{"compound": "orthorhombic InAl2P3", "space_group": "Cmc21", "method": "PBE", "bulk modulus [GPa]": 75}